Simulation summary

crystal  symmetry  case  functional  calculated band gap [eV]
Ag13In3  Amm2  uniaxial strain ∥ [100]: +2%, transverse dimensions constant  HISS  0.00